Computed values

HSE06 gives a Mg–vacancy defect pair (MgGa–VGa) in GaN (net spin 2 μB at charge 0 and 3 μB at charge -1, in a metastable form at charge 0) (remark: may be a broken-symmetry spin state; the spin is unsure) a (0/−) charge transition level above the VBM of 1.07 eV and a (0/−) charge transition level below the CBM of 2.14 eV.
HSE06 gives an adatom of Sc on free-standing monolayer 2H-MoTe2 (remark: the defect holds the carrier little better than the perfect sheet does; the same atoms are lower as another defect; a charge is only barely stable; such values missed their lab check) a (0/−) charge transition level above the VBM of 1.50 eV, a (0/−) charge transition level below the CBM of 0.07 eV and a Fermi-level position of the 0/-1 charge-state transition, with the vacuum level as zero of -3.72 eV.
DD-PBE0 on r²SCAN geometries gives an added Ti atom in a-Si2N2O (mean over cells' lowest sites) (remark: not checked against measurements; a learned potential made the glass; the guest binds to a flaw of the glass in some cells; this method may prefer other sites) a (3+/2+) charge transition level above the VBM of 0.92 eV and a (2+/+) charge transition level above the VBM of 1.95 eV.
HISS gives Al replacing B (AlB) in hexagonal BN (net spin 1 μB at charge -1 and 0 μB at charge -2) (remark: one charge is never the lowest (negative U); this method missed its lab check) a (−/2−) charge transition level above the VBM of 5.76 eV and a (−/2−) charge transition level below the CBM of 0.50 eV.
G0W0@r²SCAN + r²SCAN relaxation energies predicts that a Co interstitial (Co_i) in ceria (CeO2) (remark: a lower state may be missing; less sure for a partly filled d or f shell; r2SCAN misplaces the host's 4f levels; a charge may not be stable; an unsure finite-size correction; the host's gap may be too narrow; not converged with the cell's size; not checked against measurements) has a (5+/4+) charge transition level above the VBM of -0.09 eV.
HSE06 predicts that nitrogen incorporated in place of oxygen in an amorphous Ga-Zn-O network (Ga-to-Zn ratio of 1 to 1) (at an O site originally bonded to Ga at 1.85 Å, Ga at 1.89 Å, Zn at 2.12 Å, Zn at 2.25 Å) (remark: a learned potential made the glass; not checked against measurements, and a related check on crystals missed; one site in one model) has a (+/−) charge transition level above the VBM of 1.26 eV.
HSE06 gives a Co interstitial (Co_i) in ordered In0.25Al0.75As (space group P-43m, #215) (an ordered alloy) (remark: a lower state may be missing; less sure for a partly filled d or f shell; this method missed its lab check) a (+/0) charge transition level above the VBM of 2.02 eV and a (+/0) charge transition level below the CBM of 0.13 eV.
HSE06 predicts that interstitial Pt in B-Ta2O5 (space group C2/c) (remark: not converged with the cell's size; a lower state may be missing; spin-orbit coupling matters here, and is left out; less sure for a partly filled d or f shell; a charge may not be stable; an unsure finite-size correction; the carriers may be the host's own; the host's gap is unsure; this method missed its lab check) has a (6+/5+) charge transition level above the VBM of 0.14 eV.